Simulation summary

* Ta₃Te₂ in I4/mmm: r²SCAN+D4 shear modulus G 30 GPa, modulus of elasticity in tension 78 GPa
* Rb2Hf3Te6 in C2/m: r²SCAN+rVV10 shear modulus G 19 GPa, modulus of elasticity in tension 48 GPa
* scrutinyite (lead dioxide): r²SCAN shear modulus G 46 GPa, modulus of elasticity in tension 123 GPa
* D022 tantalum trialuminide in I4/mmm: r²SCAN shear modulus G 115 GPa, modulus of elasticity in tension 272 GPa
* Mo₃RhTa₄ in Pmmm: r²SCAN shear modulus G 97 GPa, modulus of elasticity in tension 257 GPa
* Al₃₁Bi₁₆MnP₁₆ in C2: r²SCAN+rVV10 shear modulus G 34 GPa, modulus of elasticity in tension 86 GPa
* Al₃Ta₂ in C2/m: r²SCAN shear modulus G 94 GPa, modulus of elasticity in tension 234 GPa
* N₂Y₃ in Fddd: r²SCAN+D4 shear modulus G 75 GPa, modulus of elasticity in tension 185 GPa